Calculated properties

Formula, System, Theory, Remark, "log D0 (base 10, D0 in cm²/s) from the Arrhenius relation D = D0 exp(-Ea/kT), q = +1, 100 to 400 °C"
interstitial H in amorphous In-Ga-Zn oxide (In:Ga:Zn = 4:2:3), 168-atom sample no. 6, r²SCAN + transition-state theory, "a learned potential made the glass; the activation energy is too high, to judge by measurements", -1.2
"H_i defect in amorphous In-Zn oxide, cation ratio In:Zn = 1:2", "number of atoms: 156, sample index: 2", HISS + transition-state theory with r²SCAN prefactors, "a learned potential made the glass; the activation energy is too high, to judge by measurements; corrected for the glass's own relaxation", -0.7